DFT results

Calculations on LaLu5IrTe2 [Amm2] with r2SCAN yield a bulk modulus K of 60 GPa.

Calculations on a film, in (10-10) orientation, of TiV2 (approx. thickness 13 Å, Nb instead of the outermost V) with HSE06 yield a work function of 3.91 eV.